Simulation summary

## tetragonal YAg2Si2 in I4/mmm, #139
PBEsol results
near-Fermi-level density of states (DOS, window half-width ≈ 0.4 eV): 0.236 states/eV per atom